DFT results

Q: What does r2SCAN+rVV10 give for orthorhombic Sr2ScInTe5 (Cmc21)?
A: The energy separation ΔE to the next valence band is 0.00 eV.

Q: What does r2SCAN+U+rVV10 give for orthorhombic RbFeCl4 (Pnma)?
A: The enthalpy of formation is -1.5 eV per atom.

Task: estimate the r²SCAN result for tetragonal Ti2CrIr2AuAl2 (P-4m2).
Answer: mean atoms-in-molecules (AIM) basin volume for Ti 9.2 Å^3, mean atoms-in-molecules (AIM) basin volume for Cr 13.6 Å^3, mean atoms-in-molecules (AIM) basin volume for Ir 25.5 Å^3, mean atoms-in-molecules (AIM) basin volume for Au 20.8 Å^3 and mean atoms-in-molecules (AIM) basin volume for Al 6.2 Å^3

Q: What does r²SCAN give for MgCdP2O7 (C2)?
A: The shortest P–O bond length is 1.51 Å, the shortest Mg–O bond length is 2.06 Å and the shortest Cd–O bond length is 2.20 Å.

Q: What does r²SCAN give for rhombohedral Ti2TaMo2 (R-3m)?
A: The number of 3d electrons per titanium atom in filled states is 2.8, the barycentre of the filled part of the Ti 3d band referenced to the Fermi energy is -1.50 eV, the number of 5d electrons per tantalum atom in filled states is 4.0, the barycentre of the filled part of the Ta 5d band referenced to the Fermi energy is -1.96 eV, the number of 4d electrons per molybdenum atom in filled states is 5.5 and the barycentre of the filled part of the Mo 4d band referenced to the Fermi energy is -1.93 eV.

Task: estimate the r2SCAN+U shifted to the HSE06 gap result for orthorhombic CoTeO3 (Pnma).
Answer: threshold energy for direct absorption of 1 per micrometer 4.16 eV, calculated offset of the absorption onset above the band gap 0.29 eV, threshold energy for direct absorption of 10 per micrometer 4.83 eV, direct absorption coefficient at 589 nm 0.00 per μm and ideal solar conversion efficiency of a 0.5 micron thick PV cell without phonon-assisted absorption 0.0 %

Task: estimate the r2SCAN+U+rVV10 result for orthorhombic LiTl2MnBr5 (Cmc21).
Answer: effective mass of holes in the a direction 0.68 m₀, hole mass parallel to the c-axis 0.83 m₀ and m_h* along b 5.5 m₀

Q: What does r2SCAN+rVV10 give for monoclinic NH4Y(C2O4)(SO4)·H2O (P21/c)?
A: The energy above the hull (EAH) is 12 meV/atom, the cohesive energy (E_coh) is 4.88 eV per atom and the density ρ is 2.76 g/cm³.